transition-state theory on optB88-vdW//r2SCAN+rVV10 gives (cyclopentadienyl)tris(dimethylamido)hafnium adsorbed on a full inhibitor layer of aniline (bound by aniline → C6H6N* + ½ H2; 2.0 per nm²) on bare W(110) slab (supercell area 1.48 nm², p_gas = 10 Pa) (remark: not checked against measurements; its electronic state is in doubt; with estimated vibrations) a log10 of the equilibrium fractional coverage of the molecular (non-dissociated) precursor state at 250 °C, ignoring its reactions of -4.4.
DFT-r2SCAN predicts that a Zn atom (with a share of the trapped electrons; neighbours O at 1.94, 2.00 and 2.20 Å; nearest metal In at 2.67 Å; 1.86 Å from the defect) at an O vacancy (charge 0; the missing O was bonded to 2 In, 1 Ga and 1 Zn; nearest metals In at 1.8 Å, Zn at 1.9 Å, Ga at 2.2 Å, In at 2.7 Å and Zn at 3.2 Å) in a-InGaZnO4 (remark: a learned potential made the glass) has an increase in s-electron count within the atomic sphere relative to the same atom without the defect of 0.07.
B3LYP-D4/C-PCM with no outer waters gives the aqueous [Fe(C7H6N2)(OH)(H2O)4]²⁺ ion (octahedral, sextet, ligand bound by 1 ring N, protonated at ring N; ligand, in any protonation state: benzimidazole) a r(Fe–N_ring) of 2.070 Å, a bond distance between iron and the hydroxyl oxygen of 1.838 Å, a d_min(Fe–OH2) of 2.115 Å and a longest Fe–water bond distance of 2.154 Å.
B2GP-PLYP-D3(BJ)//ωB97X-D3(BJ) gives the gas-phase dissociative ionization e⁻ + BMe2(OSiH3) → BMe(OSiH3)⁺ + CH3 + 2 e⁻ (remark: not checked against measurements) a minimum energy thermochemically required for the reaction at 0 K of 9.73 eV.
r2SCAN+rVV10 gives P21/c Hf0.5Zr0.5O2 with 6.25% of the cations replaced by La, charge-balanced by O vacancies at 1.56% site concentration (in-plane cell vectors of the polar phase's (001) plane scaled by +1% biaxial strain, own orientation of lowest energy, one special quasi-random Hf15Zr15La2O63 cell) a La effective coordination number of 6.2, an average length of bonds to La of 2.370 Å, a Hf effective coordination number of 6.7, an average length of bonds to Hf of 2.136 Å, a Zr effective coordination number of 6.6 and an average length of bonds to Zr of 2.148 Å.
transition-state theory on r2SCAN+rVV10 predicts that the reaction O-[C3H9Si]* + HfCl4 → O-HfCl3* + [C3H9Si]Cl at a full inhibitor layer of (dimethylamino)trimethylsilane (bound by SiMe3(NMe2) + H* → SiC3H9* + C2H7N; 2.8 per nm²) on a-SiO2 (4.1 OH/nm²) (supercell area 1.45 nm², p_gas = 10 Pa) (remark: not checked against measurements; one patch of a glass that a learned potential made; the slab has a lower form; with estimated vibrations) has a log10 of net reaction events per site per second at 150 °C, disregarding competing reactions of -11.9, a log10 of net reaction events per site per second at 250 °C, disregarding competing reactions of -9.9 and a log10 of net reaction events per site per second at 350 °C, disregarding competing reactions of -8.4.
HSE06 ΔSCF on r2SCAN+rVV10 geometries gives a C atom (bonded to 3 H and In; one of 3 alike) of intact adsorbed InMe3 on a-HfO2 (6.7 OH/nm²) (adsorption density 0.84 nm⁻²) (remark: its lab check passed, but had no case like this; one small patch, and a learned potential made the glass) a binding energy Eb of the carbon 1s level with respect to the vacuum level of the surface without adsorbates (calibrated to one measured line) of 287.31 eV.
scalar-relativistic LDA predicts that an isolated C⁰–Tc⁰ atom pair (lowest-energy state found, with respect to the isolated atoms) (remark: not checked against measurements) has an interaction energy ΔE_int at 0.45 Å of 724.0 eV, an interaction energy ΔE_int at 0.5 Å of 534.9 eV, an interaction energy ΔE_int at 0.6 Å of 303.8 eV, an interaction energy ΔE_int at 0.7 Å of 173.3 eV, an interaction energy ΔE_int at 0.8 Å of 97.08 eV and an interaction energy ΔE_int at 0.9 Å of 51.84 eV.
DFT-PBEsol predicts that perovskite SrTiO3 ((110) film at -0.5% biaxial strain, space group P1, pseudocubic axes a ≤ b) (remark: not checked against measurements; functionals disagree on whether it's polar; its symmetry isn't settled; omits the quantum motion that keeps real SrTiO3 non-polar) has an average a-axis polar displacement of titanium atoms of 0.040 Å, an average polar displacement of Ti along b of 0.043 Å and a mean Ti polar displacement along the c axis of 0.024 Å.
r2SCAN+rVV10+SOC predicts that a vacancy of Hf beside a vacancy of S in free-standing monolayer 1T-HfS2 (remark: one charge is never the lowest in HSE06 (negative U); such values missed their lab check) has a (0/-) acceptor level above the valence band of 1.37 eV, a (0/-) acceptor level below the conduction band of 0.19 eV, a vacuum-referenced (0/-1) charge transition level of -5.27 eV, a (-/2-) double acceptor level above the valence band of 0.96 eV, a (-/2-) double acceptor level below the conduction band of 0.60 eV and a vacuum-referenced (-1/-2) charge transition level of -5.68 eV.
HISS predicts that N_O accompanied by added F near the interface of an a-SiO2 layer on a-InGaZnO4 (model #2) (a-InGaZnO4 side of interface 1, d = 3.5 Å) (remark: one site in one model; shallow levels aren't counted; includes a wider rearrangement of the stack) has a preferred charge state for a Fermi level at the valence band top of amorphous InGaZnO4 of 4 e and a stable charge state with the Fermi level at the conduction band minimum of a-InGaZnO4 of -2 e.
r2SCAN on r2SCAN+rVV10 geometries predicts that a surface O atom (bonded to Al, and to Si of the adsorbate; accepting an H bond from O; 0.3 Å above the adsorbate-free surface's top heavy atom) beside the adsorbed product of the step O-H* + SiCl4 → O-SiCl3* + HCl on (0001)-oriented α-Al2O3 with its surface hydroxylated to 15.3 bridging OH per nm² (adsorption density 0.73 nm⁻²) (remark: the product may have lower forms) has a Bader atomic charge q(O) in the electronic ground state of -1.60 e and a Bader charge of O with the core hole (hole charge included) of -0.92 e.